10H-PbI2 in P3m1, sheet, 1 layer
functional: r2SCAN+rVV10
VBM depth below vacuum: 6.65 eV